DFT results

| Formula | Symmetry | Case | Functional | Remark | Largest displacement of a host atom [Å] |
|---|---|---|---|---|---|
| tetragonal ordered Sr₀.₅Ca₀.₅TiN₂ | P4mm | neutral Sr interstitial (Srᵢ), 32 atoms per supercell | DFT-r2SCAN | - | 2.154 |
| trigonal C3 N3 Ti4 V2 | P3m1 | neutral C-on-N antisite (C_{N}) (site 2 of 3), 48 atoms per supercell | DFT-r2SCAN | doubtful: the cells may differ in a second way, such as a distortion that only some of them made, so their differences needn't come from the stated change | 0.075 |
| Pb5SnS6 | C2/m | neutral Sn interstitial, 36-atom cell | DFT-r2SCAN | - | 1.384 |
| tetragonal Co1 Ru3 Sc4 | I4/mmm | neutral C interstitial (Cᵢ), 32 atoms per supercell | DFT-r2SCAN | - | 0.213 |
| rhombohedral P2 Y1 Zr1 | R3̄m | neutral P interstitial (Pᵢ), 28 atoms per supercell | DFT-r2SCAN | - | 0.221 |
| monoclinic As1 Cr1 Sb4 Zr10 | C2 | neutral Sb interstitial (Sbᵢ), 32 atoms per supercell | DFT-r2SCAN | - | 2.068 |
| cubic Au1 Ir1 V6 | Pm3̄ | neutral B interstitial (Bᵢ), 32 atoms per supercell | DFT-r2SCAN | - | 0.464 |
| orthorhombic C1 Ge2 Si3 | Imm2 | neutral C interstitial (Cᵢ), 30 atoms per supercell | DFT-r2SCAN | - | 0.682 |